SiF2CH3* dissociation to SiFCH3* + F* at the (110) surface of tungsten by harmonic transition-state theory on rev-vdW-DF2 (remark: this method missed its lab check on barriers) => base-10 logarithm of the forward reaction rate constant in s⁻¹ at 200 °C 7.5, base-10 logarithm of the forward reaction rate constant in s⁻¹ at 300 °C 8.4, base-10 logarithm of the forward reaction rate constant in s⁻¹ at 400 °C 9.1, log10 of the site-normalized backward rate constant in s⁻¹ at unit coverages, 300 °C 9.3
cyclo[CCCCHCH]* → CCHCHCC* on Ru(10-15) by harmonic transition-state theory on rev-vdW-DF2 (remark: this method missed its lab check on barriers) => base-10 logarithm of the forward reaction rate constant in s⁻¹ at 200 °C 11.5, base-10 logarithm of the forward reaction rate constant in s⁻¹ at 300 °C 11.8, base-10 logarithm of the forward reaction rate constant in s⁻¹ at 400 °C 12.0, log10(k_rev/s⁻¹) at 300 °C 1.3
elementary step SiBr2N(CH3)2* + * → N(CH3)2* + SiBr2* on tetragonal WSi2(112) with Si termination by harmonic transition-state theory on RPBE//rev-vdW-DF2 => base-10 logarithm of the forward reaction rate constant in s⁻¹ at 200 °C 12.3, base-10 logarithm of the forward reaction rate constant in s⁻¹ at 300 °C 12.5, base-10 logarithm of the forward reaction rate constant in s⁻¹ at 400 °C 12.6, log10 of the site-normalized backward rate constant in s⁻¹ at unit coverages, 300 °C 7.7
the reaction HCOO* → CO2* + H* on Rh(111) by harmonic transition-state theory on RPBE//rev-vdW-DF2 => base-10 logarithm of the forward reaction rate constant in s⁻¹ at 200 °C 3.7, base-10 logarithm of the forward reaction rate constant in s⁻¹ at 300 °C 5.4, base-10 logarithm of the forward reaction rate constant in s⁻¹ at 400 °C 6.5, log10 of the site-normalized backward rate constant in s⁻¹ at unit coverages, 300 °C -0.3